Calculated properties

Crystal; Space group; Functional; net magnetic moment μ [Bohr magnetons per atom]; measured
Ir2Nd; Fd-3m, no. 227; r2SCAN; 1.0; saturation moment per atom 0.49 μB (cubic Laves)